Relaxed structures from a DFT study of CH2CH2OH adsorbed on Ru(0001) precovered with 9.8 CO per nm²

They can include metastable forms and reference structures, such as a clean host or a free molecule. Learned potentials proposed many of the starting structures, and made any amorphous part.

A slab (C12H5O11Ru64), relaxed in rev-vdW-DF2 with the first 32 atoms held:
92
Lattice="10.8425 0 0 -5.4212 9.3898 0 0 0 22.5" pbc="T T F"
Ru 0 1.565 6
Ru 2.711 1.565 6
Ru 5.421 1.565 6
Ru 8.132 1.565 6
Ru -1.355 3.912 6
Ru 1.355 3.912 6
Ru 4.066 3.912 6
Ru 6.777 3.912 6
Ru -2.711 6.26 6
Ru 0 6.26 6
Ru 2.711 6.26 6
Ru 5.421 6.26 6
Ru -4.066 8.607 6
Ru -1.355 8.607 6
Ru 1.355 8.607 6
Ru 4.066 8.607 6
Ru 1.355 0.783 8.138
Ru 4.066 0.783 8.138
Ru 6.777 0.783 8.138
Ru 9.487 0.783 8.138
Ru 0 3.13 8.138
Ru 2.711 3.13 8.138
Ru 5.421 3.13 8.138
Ru 8.132 3.13 8.138
Ru -1.355 5.477 8.138
Ru 1.355 5.477 8.138
Ru 4.066 5.477 8.138
Ru 6.777 5.477 8.138
Ru -2.711 7.825 8.138
Ru 0 7.825 8.138
Ru 2.711 7.825 8.138
Ru 5.421 7.825 8.138
Ru 8.145 1.565 10.236
Ru -1.35 3.891 10.237
Ru 1.366 3.923 10.236
Ru -2.716 6.263 10.234
Ru 0.022 6.265 10.242
Ru 2.707 6.263 10.245
Ru 5.436 6.261 10.235
Ru 4.068 8.596 10.228
Ru 0.008 1.563 10.269
Ru 2.712 1.575 10.289
Ru 5.416 1.565 10.253
Ru 4.064 3.892 10.255
Ru 6.782 3.902 10.263
Ru -4.061 8.596 10.263
Ru -1.338 8.604 10.258
Ru 1.369 8.593 10.25
Ru 1.356 0.764 12.333
Ru 5.438 3.138 12.332
Ru -1.349 5.461 12.33
Ru 4.052 0.822 12.378
Ru 6.775 0.796 12.363
Ru 9.484 0.813 12.395
Ru -0.02 3.118 12.409
Ru 8.149 3.111 12.405
Ru 1.366 5.494 12.379
Ru 4.074 5.456 12.356
Ru 6.78 5.484 12.395
Ru -2.72 7.789 12.418
Ru 0.039 7.785 12.425
Ru 2.706 7.809 12.434
Ru 5.453 7.785 12.399
Ru 2.746 3.062 12.486
C 6.843 3.943 13.826
C 1.302 3.965 13.837
C 4.13 8.624 13.843
C -1.164 2.256 13.94
C -4.051 7.199 13.94
C -1.34 8.275 13.888
C 1.395 7.187 13.961
H 4.284 1.331 14.226
C 6.798 0.814 14.273
C 3.425 2.094 14.329
C -1.372 5.387 14.253
C 4.065 5.477 14.267
O 1.427 0.754 14.496
H 3.974 2.885 14.866
O 6.682 3.858 15.001
O 1.278 4.1 15.02
O 4.204 8.676 15.033
H 0.734 0.341 15.055
O -1.211 2.272 15.12
O -4.066 7.131 15.118
O 1.396 7.102 15.135
O -1.325 8.406 15.065
C 2.414 1.478 15.272
O 6.801 0.823 15.424
O -1.398 5.354 15.4
O 4.057 5.481 15.417
H 1.903 2.254 15.855
H 2.901 0.76 15.951

A slab (C12H5O11Ru64), relaxed in rev-vdW-DF2 with the first 32 atoms held:
92
Lattice="10.8425 0 0 -5.4212 9.3898 0 0 0 22.5" pbc="T T F"
Ru 0 1.565 6
Ru 2.711 1.565 6
Ru 5.421 1.565 6
Ru 8.132 1.565 6
Ru -1.355 3.912 6
Ru 1.355 3.912 6
Ru 4.066 3.912 6
Ru 6.777 3.912 6
Ru -2.711 6.26 6
Ru 0 6.26 6
Ru 2.711 6.26 6
Ru 5.421 6.26 6
Ru -4.066 8.607 6
Ru -1.355 8.607 6
Ru 1.355 8.607 6
Ru 4.066 8.607 6
Ru 1.355 0.783 8.138
Ru 4.066 0.783 8.138
Ru 6.777 0.783 8.138
Ru 9.487 0.783 8.138
Ru 0 3.13 8.138
Ru 2.711 3.13 8.138
Ru 5.421 3.13 8.138
Ru 8.132 3.13 8.138
Ru -1.355 5.477 8.138
Ru 1.355 5.477 8.138
Ru 4.066 5.477 8.138
Ru 6.777 5.477 8.138
Ru -2.711 7.825 8.138
Ru 0 7.825 8.138
Ru 2.711 7.825 8.138
Ru 5.421 7.825 8.138
Ru 0.004 1.556 10.232
Ru 2.71 1.562 10.216
Ru 5.431 1.558 10.243
Ru 8.141 1.557 10.222
Ru -1.373 3.92 10.238
Ru 1.371 3.923 10.247
Ru 6.8 3.914 10.242
Ru 5.422 6.258 10.232
Ru 4.069 8.614 10.24
Ru 4.063 3.921 10.254
Ru -0.007 6.244 10.258
Ru 2.722 6.241 10.257
Ru -2.703 6.251 10.289
Ru -4.064 8.609 10.269
Ru -1.345 8.616 10.274
Ru 1.349 8.617 10.258
Ru -0.004 3.154 12.346
Ru 1.396 5.457 12.332
Ru -2.697 7.851 12.333
Ru 1.322 0.789 12.382
Ru 4.101 0.787 12.392
Ru 6.758 0.784 12.418
Ru 9.511 0.783 12.397
Ru 2.71 3.144 12.441
Ru 5.426 3.156 12.351
Ru 8.136 3.164 12.391
Ru 4.043 5.473 12.396
Ru 6.794 5.468 12.424
Ru -0.009 7.782 12.36
Ru 2.702 7.809 12.366
Ru 5.413 7.856 12.42
Ru -1.367 5.534 12.493
C 2.709 1.542 13.832
C 5.43 0.4 13.947
C 8.143 1.511 13.865
C 2.678 4.577 13.911
C 8.016 4.564 13.932
C 5.626 6.395 13.895
C 5.445 9.313 13.927
H 0.18 7.311 14.201
C -0.042 3.15 14.255
C 5.352 3.254 14.271
C -0.676 6.539 14.304
C 2.69 7.797 14.276
O -2.659 7.937 14.515
H -0.128 5.745 14.841
H -2.781 8.823 14.928
O 2.672 1.41 15.024
O 8.165 1.541 15.047
O 5.425 0.28 15.122
O 8.011 4.506 15.114
O 2.585 4.742 15.079
O 5.507 6.324 15.069
O -5.384 9.371 15.107
C -1.671 7.169 15.253
O -0.055 3.154 15.406
O 5.299 3.299 15.416
O 2.665 7.793 15.427
H -2.205 6.401 15.826
H -1.165 7.852 15.951

A slab (C12H5O11Ru64), relaxed in rev-vdW-DF2 with the first 32 atoms held:
92
Lattice="10.8425 0 0 -5.4212 9.3898 0 0 0 22.5" pbc="T T F"
Ru 0 1.565 6
Ru 2.711 1.565 6
Ru 5.421 1.565 6
Ru 8.132 1.565 6
Ru -1.355 3.912 6
Ru 1.355 3.912 6
Ru 4.066 3.912 6
Ru 6.777 3.912 6
Ru -2.711 6.26 6
Ru 0 6.26 6
Ru 2.711 6.26 6
Ru 5.421 6.26 6
Ru -4.066 8.607 6
Ru -1.355 8.607 6
Ru 1.355 8.607 6
Ru 4.066 8.607 6
Ru 1.355 0.783 8.138
Ru 4.066 0.783 8.138
Ru 6.777 0.783 8.138
Ru 9.487 0.783 8.138
Ru 0 3.13 8.138
Ru 2.711 3.13 8.138
Ru 5.421 3.13 8.138
Ru 8.132 3.13 8.138
Ru -1.355 5.477 8.138
Ru 1.355 5.477 8.138
Ru 4.066 5.477 8.138
Ru 6.777 5.477 8.138
Ru -2.711 7.825 8.138
Ru 0 7.825 8.138
Ru 2.711 7.825 8.138
Ru 5.421 7.825 8.138
Ru 5.436 1.543 10.246
Ru 8.135 1.556 10.241
Ru -1.333 3.9 10.25
Ru 4.06 3.908 10.243
Ru 6.791 3.912 10.236
Ru -2.711 6.25 10.232
Ru -0.002 6.261 10.25
Ru 2.719 6.263 10.232
Ru 5.43 6.257 10.234
Ru -4.053 8.607 10.247
Ru 4.06 8.604 10.24
Ru 0.013 1.564 10.257
Ru 2.713 1.564 10.284
Ru 1.367 3.905 10.266
Ru -1.344 8.597 10.285
Ru 1.37 8.598 10.269
Ru 1.359 0.781 12.344
Ru 0.014 3.121 12.322
Ru 4.045 0.827 12.366
Ru 6.793 0.792 12.437
Ru 9.485 0.774 12.385
Ru 2.679 3.088 12.387
Ru 5.43 3.143 12.408
Ru 8.16 3.122 12.383
Ru -1.333 5.452 12.434
Ru 1.331 5.461 12.406
Ru 4.093 5.454 12.398
Ru 6.78 5.477 12.372
Ru -2.732 7.81 12.383
Ru 2.699 7.829 12.413
Ru 5.422 7.814 12.369
Ru -0.021 7.841 12.463
C -1.429 8.62 13.772
C 5.776 1.827 13.935
C 5.223 4.569 13.932
C -2.703 6.072 13.873
C 2.776 6.076 13.859
C 1.389 8.604 13.882
C 0.031 5.198 13.982
C 9.399 0.669 14.284
C 8.271 3.257 14.287
C 5.495 7.647 14.269
O 1.39 0.774 14.521
C 2.559 2.91 14.552
H 0.422 2.553 14.831
H 2.186 0.29 14.864
H 3.501 2.474 14.91
H 2.501 3.933 14.945
O -1.62 8.858 14.94
O -2.773 6.192 15.047
O 2.787 6.16 15.039
O 5.648 1.748 15.103
C 1.406 2.118 15.082
O 5.314 4.617 15.105
O 1.379 8.555 15.064
O 0.035 5.088 15.155
O 9.344 0.614 15.434
O 8.317 3.34 15.433
O 5.533 7.536 15.412
H 1.441 2.011 16.183

A slab (C12H5O11Ru64), relaxed in rev-vdW-DF2 with the first 32 atoms held:
92
Lattice="10.8425 0 0 -5.4212 9.3898 0 0 0 22.5" pbc="T T F"
Ru 0 1.565 6
Ru 2.711 1.565 6
Ru 5.421 1.565 6
Ru 8.132 1.565 6
Ru -1.355 3.912 6
Ru 1.355 3.912 6
Ru 4.066 3.912 6
Ru 6.777 3.912 6
Ru -2.711 6.26 6
Ru 0 6.26 6
Ru 2.711 6.26 6
Ru 5.421 6.26 6
Ru -4.066 8.607 6
Ru -1.355 8.607 6
Ru 1.355 8.607 6
Ru 4.066 8.607 6
Ru 1.355 0.783 8.138
Ru 4.066 0.783 8.138
Ru 6.777 0.783 8.138
Ru 9.487 0.783 8.138
Ru 0 3.13 8.138
Ru 2.711 3.13 8.138
Ru 5.421 3.13 8.138
Ru 8.132 3.13 8.138
Ru -1.355 5.477 8.138
Ru 1.355 5.477 8.138
Ru 4.066 5.477 8.138
Ru 6.777 5.477 8.138
Ru -2.711 7.825 8.138
Ru 0 7.825 8.138
Ru 2.711 7.825 8.138
Ru 5.421 7.825 8.138
Ru 8.145 1.569 10.239
Ru -1.351 3.891 10.239
Ru 1.364 3.924 10.236
Ru -2.716 6.264 10.234
Ru 0.021 6.265 10.241
Ru 2.706 6.263 10.244
Ru 5.436 6.262 10.236
Ru 1.369 8.595 10.248
Ru 4.066 8.599 10.228
Ru 0.009 1.563 10.273
Ru 2.711 1.576 10.29
Ru 5.418 1.566 10.254
Ru 4.065 3.893 10.255
Ru 6.781 3.904 10.262
Ru -4.062 8.599 10.258
Ru -1.34 8.608 10.254
Ru 1.365 0.761 12.34
Ru 5.439 3.143 12.333
Ru -1.349 5.461 12.33
Ru 4.056 0.825 12.375
Ru 6.778 0.8 12.364
Ru 9.483 0.813 12.406
Ru -0.019 3.117 12.417
Ru 8.145 3.118 12.399
Ru 1.366 5.496 12.38
Ru 4.07 5.46 12.355
Ru 6.78 5.506 12.423
Ru -2.717 7.797 12.402
Ru 0.038 7.79 12.423
Ru 2.701 7.81 12.418
Ru 5.446 7.794 12.393
Ru 2.747 3.067 12.483
C 1.295 3.967 13.841
C 6.833 3.972 13.832
C -4.069 7.126 13.916
C -1.34 8.283 13.879
C 4.13 8.625 13.852
C -1.125 2.233 13.957
C 1.363 7.175 13.952
H 4.3 1.344 14.206
C 6.8 0.817 14.274
C 3.444 2.111 14.318
C -1.376 5.388 14.253
C 4.054 5.475 14.265
O 1.441 0.744 14.522
H 3.997 2.901 14.855
O 6.686 3.848 15.005
O 1.279 4.102 15.024
O 4.141 8.626 15.039
H -4.208 9.302 14.991
O -1.206 2.268 15.131
O 1.386 7.1 15.127
O -4.073 7.186 15.105
O -1.339 8.411 15.058
C 2.446 1.486 15.268
O 6.798 0.823 15.425
O -1.404 5.359 15.4
O 4.046 5.472 15.416
H 2.947 0.783 15.949
H 1.929 2.256 15.852

A slab (C12H5O11Ru64), relaxed in rev-vdW-DF2 with the first 32 atoms held:
92
Lattice="10.8425 0 0 -5.4212 9.3898 0 0 0 22.5" pbc="T T F"
Ru 0 1.565 6
Ru 2.711 1.565 6
Ru 5.421 1.565 6
Ru 8.132 1.565 6
Ru -1.355 3.912 6
Ru 1.355 3.912 6
Ru 4.066 3.912 6
Ru 6.777 3.912 6
Ru -2.711 6.26 6
Ru 0 6.26 6
Ru 2.711 6.26 6
Ru 5.421 6.26 6
Ru -4.066 8.607 6
Ru -1.355 8.607 6
Ru 1.355 8.607 6
Ru 4.066 8.607 6
Ru 1.355 0.783 8.138
Ru 4.066 0.783 8.138
Ru 6.777 0.783 8.138
Ru 9.487 0.783 8.138
Ru 0 3.13 8.138
Ru 2.711 3.13 8.138
Ru 5.421 3.13 8.138
Ru 8.132 3.13 8.138
Ru -1.355 5.477 8.138
Ru 1.355 5.477 8.138
Ru 4.066 5.477 8.138
Ru 6.777 5.477 8.138
Ru -2.711 7.825 8.138
Ru 0 7.825 8.138
Ru 2.711 7.825 8.138
Ru 5.421 7.825 8.138
Ru 0.003 1.556 10.232
Ru 2.71 1.563 10.216
Ru 5.43 1.558 10.243
Ru 8.142 1.556 10.223
Ru -1.372 3.92 10.238
Ru 1.371 3.923 10.248
Ru 6.8 3.914 10.242
Ru 5.422 6.258 10.231
Ru 4.07 8.614 10.24
Ru 4.063 3.922 10.254
Ru -0.007 6.244 10.258
Ru 2.723 6.241 10.257
Ru -2.703 6.25 10.288
Ru -4.063 8.608 10.269
Ru -1.345 8.617 10.275
Ru 1.349 8.616 10.258
Ru -0.004 3.153 12.346
Ru 1.396 5.457 12.332
Ru -2.695 7.849 12.334
Ru 1.322 0.789 12.383
Ru 4.101 0.788 12.391
Ru 6.758 0.784 12.418
Ru 9.511 0.783 12.395
Ru 2.71 3.144 12.441
Ru 5.426 3.155 12.351
Ru 8.137 3.164 12.392
Ru 4.043 5.474 12.396
Ru 6.796 5.468 12.425
Ru -0.008 7.783 12.36
Ru 2.703 7.809 12.366
Ru 5.413 7.856 12.421
Ru -1.366 5.534 12.489
C 2.703 1.541 13.834
C 5.43 0.396 13.946
C 8.139 1.515 13.863
C 2.679 4.577 13.911
C 8.007 4.561 13.932
C 5.632 6.394 13.896
C -5.373 9.314 13.928
H 0.188 7.302 14.2
C -0.043 3.148 14.255
C 5.35 3.252 14.271
C -0.672 6.533 14.303
C 2.698 7.8 14.276
O -2.654 7.932 14.515
H -0.124 5.738 14.838
H -2.774 8.818 14.929
O 2.674 1.411 15.026
O 8.168 1.54 15.046
O 5.425 0.275 15.121
O 8.007 4.505 15.115
O 2.588 4.743 15.078
O 5.51 6.324 15.07
O -5.37 9.37 15.107
C -1.666 7.163 15.253
O -0.054 3.152 15.406
O 5.295 3.297 15.416
O 2.677 7.797 15.427
H -2.2 6.395 15.824
H -1.161 7.845 15.954
